Computed values

formula  space group  method  signed spin polarisation of the current (majority +, minority −) [%]  lowest plasma frequency ωp along any direction [eV]  largest plasma energy ħω_p along any direction [eV]  bulk resistivity times mean free path, ρ0λ [10⁻¹⁶ Ω m²]  resistivity × electron MFP, best axis [10⁻¹⁶ Ω m²]  worst-axis ρλ product [10⁻¹⁶ Ω m²]
Ti2PtN  Cmcm, #63  DFT (r2SCAN)  0.00  2.50  4.17  14.9  12.0  27.7
Sc2AsTe  R-3m, #166  DFT (r2SCAN)  0.00  2.58  4.18  18.4  14.7  37.0
LiTiPt2  I4/mmm, #139  DFT (r2SCAN)  0.00  2.28  7.35  13.9  5.5  57.5
Rh4GaGe3  R3  DFT (r2SCAN)  0.00  2.92  2.96  16.6  16.2  16.8
ZnZr4N3  P63/mmc, #194  DFT (r2SCAN)  0.00  2.84  3.36  18.1  16.2  23.8
Pd4Al3Ge  R3, #146  DFT (r2SCAN)  0.00  4.53  4.58  19.1  19.0  19.2
Ti4C3S  P63/mmc, #194  DFT (r2SCAN)  0.00  2.06  2.10  38.3  37.9  39.1
orthorhombic PdGe  -  DFT (r2SCAN)  0.00  4.68  5.36  15.5  13.4  19.8